DFT results

rutile GeO2 (P42/mnm) containing 7.5×10²⁰ cm⁻³ substitutional Mo on Ge sites (2.08% site fraction), neutral dopants in a periodic supercell, undoped r2SCAN lattice parameters, without SOC by r2SCAN (remark: not checked against measurements) → Mo character at the bottom of the conduction band 0.3 %, spin splitting at the bottom of the conduction band (E_minority − E_majority) 0.007 eV